DFT results

We ran r2SCAN+rVV10 on a rearranged, otherwise clean β-Si3N4(0001) slab with HF adsorbed at an areal density of 1.3 nm⁻² (A = 1.50 nm² per surface cell) (remark: from a provisional projection) and found that its mean ICOHP per H–N bond, added H with 1 N neighbours is -8.60 eV and its ICOBI-derived mean bond order of H–N bonds formed by added H having 1 N in the first coordination shell is 0.85.
We ran r2SCAN+rVV10 on AlN(0001) with 75% of the surface Al atoms terminated by OH and 25% by H2O, after adsorption of 2.0 HCl/nm² (A = 1.00 nm² per surface cell) (remark: a rebuilt layer, which a real surface needn't reach; from a provisional projection; the polar slab has an unscreened field; the starting surface has a lower form) and found that its mean ICOHP per H–N bond, added H with 1 N neighbours is -9.05 eV and its ICOBI-derived mean bond order of H–N bonds formed by added H having 1 N in the first coordination shell is 0.81.